1. Cu57S8 (space group No. 99): r2SCAN+rVV10 ΔEf -0.04 eV/atom
2. BC2N (space group No. 160), H at an interstitial site: r2SCAN+rVV10, against HSE06's band edges depth of the donor charge transition level from the CBM 1.69 eV, acceptor ionisation energy (EA − EV) 3.33 eV, deepest defect level measured from the nearest band edge 1.69 eV, ΔE_form(H_i, q = +1) at the VBM 2.58 eV
3. Ru5GaAl7 (space group No. 107): r²SCAN cell volume per atom 13.6 Å3/atom
4. B96CO15 (space group No. 160): r²SCAN ΔEf -0.70 eV/atom
5. Sc6Rh8Pb3 (space group No. 156): r²SCAN bulk modulus K 143 GPa
6. BiAsO4 (space group No. 11): r2SCAN+D4 net magnetization 0.00 μB/atom
7. Pr2PdSn6 (space group No. 65): r²SCAN density ρ 7.61 g/cm³, decomposition energy ΔEd (compound minus competing phases) -4 meV/atom, N(EF) 0.36 per eV per atom
8. Li2LuHfN3 (space group No. 160), neutral N vacancy defect: r²SCAN change in net magnetic moment per vacancy 0.00 Bohr magnetons
9. Cs2RbLuH6 (space group No. 87): PBEsol, at the ground state's structure predicted Ce³⁺ 5d level position below the host CBM 0.76 eV
10. LiReO4 (space group No. 2): r²SCAN calculated band gap 4.40 eV
11. Ca7Al4Ge6 (space group No. 65): r²SCAN modulus of rigidity 38 GPa, E 92 GPa
12. CoRuAs(11-21) slab (space group No. 189): r²SCAN r2SCAN E_ads(H2O, molecular) -0.49 eV
13. BiSbF7 (space group No. 1): HSE cell volume per atom 18.3 Å3/atom
14. Li2PbW3O12 (space group No. 15): r2SCAN+U density ρ 7.42 g/cm³, decomposition energy ΔEd (compound minus competing phases) 37 meV/atom
15. CuMgScS3 (space group R3m): r²SCAN ΔEf -1.50 eV/atom
16. Sr3BiI3 (space group No. 221): r2SCAN+rVV10 cell volume per atom 42.5 Å3/atom
17. BaLa3S4 (space group No. 194): r2SCAN+rVV10 cell volume per atom 26.7 Å3/atom
18. Li2MgPtTi2O8(100) slab (space group No. 96), on: cation: r²SCAN energy change upon NH3 adsorption on a metal or metalloid ion -1.82 eV
19. Ti3O (space group No. 51): r²SCAN bulk modulus K 151 GPa
20. Ge4As2Te (space group No. 166): r2SCAN+D4 net magnetization 0.00 μB/atom
21. BaSr3Cu12O16 (space group No. 71): HSE cell volume per atom 13.8 Å3/atom
22. IrSbI (space group No. 164): r2SCAN+rVV10 density ρ 8.96 g/cm³, decomposition energy ΔEd (compound minus competing phases) 138 meV/atom, cohesion energy 4.12 eV/atom
23. Cs2Zn2BeTe4 (space group Ibam), Cu on Zn's site: r2SCAN, against HSE06's band edges dopant acceptor level above the VBM 1.03 eV, deepest defect level measured from the nearest band edge 1.03 eV
24. InGeSe (space group No. 166): r2SCAN+rVV10 ΔEf -0.43 eV/atom
25. Rb2MgZn2Si2H10 (space group No. 12): r²SCAN ΔEf -0.15 eV/atom
26. Dy4O5S (space group No. 10): G₀W₀@r2SCAN (remark: 4f levels left out) calculated difference between the direct and fundamental G0W0 band gaps without excitonic effects 0.00 eV
27. Bi8Se (space group No. 164): r2SCAN+rVV10 density ρ 9.85 g/cm³, decomposition energy ΔEd (compound minus competing phases) 90 meV/atom, cohesion energy 2.55 eV/atom, N(EF) 0.77 per eV per atom
28. Co2Rh2Ga3Al (space group No. 224): r²SCAN modulus of rigidity 80 GPa, E 209 GPa
29. fcc Ir(111) slab: the study of adsorption in the RPA (on RPBE's orbitals and structures) RPA energy of atop CO relative to its most stable non-atop site -0.55 eV
30. BaSrTaWO3N3 (space group Cc): r2SCAN+rVV10 density ρ 8.15 g/cm³, cohesion energy 6.51 eV/atom
31. Y2Te3 (space group C2/m): r2SCAN+D4 modulus of rigidity 16 GPa, E 40 GPa
32. Cs4TiSiAs4 (space group No. 23): r2SCAN+rVV10 net magnetization 0.00 μB/atom